Simulation summary

[r2SCAN] NbTcCo (space group Imma): theoretical band gap = 0.00 eV
[r2SCAN+U] LiFe₃Pt₂O₉(0001) (space group P6₃/mcm, no. 193): surface energy = 1.18 J m-2
[r2SCANh] AuI (space group P4₂/ncm, no. 138): net spin moment = 0.00 μB per atom
[r2SCAN] Ba₂WS₅ (space group Cmcm, no. 63): E_form = -1.54 eV per atom
[r2SCAN] SrY₂ZnO₅ (space group P2₁/m, no. 11): cell volume per atom = 14.8 Å^3/atom
[r2SCAN+U] GaAlV₄O₈ (space group I4̄m2, no. 119): modulus of elasticity in shear = 87 GPa, modulus of elasticity in tension = 229 GPa
[r2SCAN+U] Mg7VO8 (space group Pmmm): net spin moment = 0.00 μB per atom
[r2SCAN] ZrNiCu₂ (space group Pnma, no. 62): cell volume per atom = 14.1 Å^3/atom
[r2SCAN+rVV10] Bi₂IrVTe₆ (space group Pc, no. 7): max. atomic moment = 2.06 Bohr magnetons, spontaneous magnetization = 0.00 T, energy change from FM to the most stable non-FM ordering = -3 meV per magnetic atom
[r2SCAN+rVV10] KSbO₂ (space group C2/c, no. 15): density = 4.42 g cm⁻³, energy relative to competing phases = -34 meV/atom, E_coh = 4.05 eV per atom
[r2SCAN+rVV10] NaTlBr₄ (space group P2₁/c, no. 14): density = 4.67 g cm⁻³, energy relative to competing phases = 16 meV/atom, E_coh = 2.54 eV per atom
[r2SCAN+rVV10] SrGa₅Sb₃ (space group P4̄3m, no. 215): net spin moment = 0.00 μB per atom
[r2SCAN+rVV10] VSeS (space group P6₃mc, no. 186) (remark: the magnetic order is undecided): net spin moment = 0.00 μB per atom
[r2SCAN] VRhGe (space group Pnma), (101) surface: workfunction = 4.30 eV
[PBEsol] Cr3S4-type Co₃Se₄ (remark: the magnetic order is undecided): net spin moment = 0.05 μB per atom
[r2SCAN] MgBe₂P₂ (space group P4̄m2, no. 115): net spin moment = 0.00 μB per atom
[r2SCAN+rVV10] Ge3Sb4 (space group P-43m): density = 5.76 g cm⁻³, energy relative to competing phases = 123 meV/atom, E_coh = 3.21 eV per atom, DOS at E_F = 0.11 per eV per atom
[r2SCAN] BaSc₂Sn₃ (space group P1̄, no. 2): cell volume per atom = 29.5 Å^3/atom
[rVV10] tetradymite-type Sb₂Te₂S (space group R3̄m, no. 166): E_form = -0.19 eV per atom
[r2SCAN] Ag₃B₇O₁₃Cl (space group F4̄3c, no. 219): net spin moment = 0.00 μB per atom
[r2SCAN+rVV10] V₂OS₃ (space group C2/m, no. 12) (remark: the magnetic order is undecided): net spin moment = 0.34 μB per atom
[r2SCAN+rVV10] KVO₃(120) (space group Pbcm, no. 57): surface energy = 0.39 J m-2
[r2SCAN+U] LiNiO₂ (space group I4₁/amd, no. 141): energy change from FM to the most stable non-FM ordering = -7 meV per magnetic atom
[r2SCAN] CoGeS3 (space group Cc): E_form = -0.39 eV per atom
[r2SCAN] Ca₂B₆O₁₁(111) (space group P4bm, no. 100): surface energy = 0.73 J m-2
[r2SCAN+rVV10] CoGa₂Se₃ (space group P3̄m1, no. 164): max. atomic moment = 1.94 Bohr magnetons, spontaneous magnetization = 0.00 T, energy change from FM to the most stable non-FM ordering = -190 meV per magnetic atom
[r2SCAN+rVV10] Rh₂Si₂Se (space group P2₁, no. 4): density = 6.40 g cm⁻³, energy relative to competing phases = 55 meV/atom, E_coh = 5.49 eV per atom, DOS at E_F = 0.27 per eV per atom
[r2SCAN+rVV10] Nb4P3N (space group C2/m): density = 6.73 g cm⁻³, energy relative to competing phases = 104 meV/atom, E_coh = 6.41 eV per atom, DOS at E_F = 0.24 per eV per atom
[r2SCAN+rVV10] Nb2OS2 (space group I4/mmm): cell volume per atom = 18.0 Å^3/atom
[r2SCAN] Na₂CoFeO₆ (space group C2/m, no. 12) (remark: the magnetic order is undecided): max. atomic moment = 2.11 Bohr magnetons, spontaneous magnetization = 0.60 T, unsigned degree of spin polarisation at E_F = 100 %, energy change from FM to the most stable non-FM ordering = 1 meV per magnetic atom
[r2SCAN] CaTa2Ni4 (space group I4/mmm): density = 9.90 g cm⁻³, energy relative to competing phases = 76 meV/atom, E_coh = 5.43 eV per atom, DOS at E_F = 0.44 per eV per atom
[r2SCAN+rVV10] Ga₂SiTe₅ (space group Cmc2₁, no. 36): theoretical band gap = 0.71 eV